DFT results

We ran HSE06 hybrid DFT on neutral Cu_As (site 1 of 3) in Ca2Pt3CuAs4 in P-4m2 (30-atom supercell) and found that its electronic density of states near the Fermi level (within about 0.4 eV) is 0.317 states/eV per atom.
When PrCo2Si2 in I4/mmm is calculated with DFT (PBEsol), the unit-cell parameter a is 3.890 Å, the c lattice constant is 9.682 Å, the volumetric mass density is 7.139 g/cm^3, the ⟨dNN⟩ is 2.418 Å and the shortest nearest-neighbor distance is 2.266 Å.
When Pt2Ni3Al5 in P4/mmm is calculated with r²SCAN+rVV10, the mean atomic volume is 13 Å³ per atom.
When Pb_Sn in Ti2SnN in P6_3/mmc (1/8 substitution) is calculated with r2SCAN meta-GGA, the unit-cell parameter a is 3.167 Å, the c lattice constant is 13.42 Å, the ⟨dNN⟩ (dopant site, 12-fold coordination) is 3.069 Å and the change in cell volume per atom is 0.716 %.
When WAg in Cmme is calculated with DFT (PBEsol), the electronic density of states near the Fermi level (within about 0.2 eV) is 0.491 states/eV per atom and the Fermi velocity averaged over the Fermi surface is 5.631 10⁵ m/s.
We ran r²SCAN+rVV10 on the (001) surface plane of TiTaO4 in P2/c (thickness t = 10.0 Å) and found that its ionization potential (IP) is 3.9 eV.
When the (10-11) surface plane of ScCr6Ge6 in P6/mmm (thickness t = 3.8 Å) is calculated with HISS (remark: doubtful: it includes the strain energy of another functional's geometry), the surface formation energy is 1.9 J m⁻².
We ran AM05 on the (110) surface of NiAu4Zn3 in P4/mmm (6.6 Å film) and found that its work function is 4.8 eV.
We ran HSE06 hybrid DFT on neutral V_P in ordered AlP0.25Sb0.75 in R3m (32-atom supercell, referenced to the pure elements) (remark: doubtful: it includes the strain energy of another functional's geometry) and found that its formation energy is 3.7 eV.
We ran HSE06 hybrid DFT on Te substituting for P (next to 3 Nb and 3 Ta) in TaNbMoP3 in P3m1 (1 in 12) and found that its electronic density of states near the Fermi level (within about 0.4 eV) is 0.311 states/eV per atom.
When the (110) surface of V3S4 in C2/m (6.1 Å film) is calculated with DFT-LDA (remark: not the ground state), the electronic density of states near the Fermi level (within about 0.2 eV) is 0.688 states/eV per atom, the spin polarization around the Fermi energy is 23.77 % and the highest spin moment of any atom is 1.349 μB.
We ran HSE06 hybrid DFT on the (10-10) surface plane of Pt8Ag in P-31m (thickness t = 8.3 Å) (remark: doubtful: it includes the strain energy of another functional's geometry) and found that its surface formation energy is 2.1 J m⁻².
When the (11-20) surface plane of ordered ZrSb0.5As0.25P0.25 in P-3m1 (thickness t = 3.8 Å) is calculated with HSE06 hybrid DFT (remark: doubtful: it includes the strain energy of another functional's geometry), the surface formation energy is 1.2 J m⁻².
When the (010) surface plane of Ba6PtS5 in C2/m (thickness t = 20.1 Å) is calculated with SCAN+rVV10, the ionization potential (IP) is 4.1 eV.
We ran MACE-MPA-0 (machine-learned potential) on In3GaBP2As3 in C2 and found that its speed of sound (longitudinal, polycrystalline) is 4.516 km/s, its transverse sound velocity vt of the polycrystalline aggregate is 2.362 km/s and its Debye temperature (elastic) is 273.7 K.
When Re_Ru in Ba3Ru2NiO9 in P-3m1 (1/4 substitution) is calculated with HSE06 hybrid DFT (remark: not the ground state; doubtful), the computed widest DOS gap near the Fermi level EF is 0.815 eV, the computed energy separation between the highest filled and lowest empty states is 0.000 eV, the total spin moment per cell is 11 μB and the highest spin moment of any atom is 1.958 μB.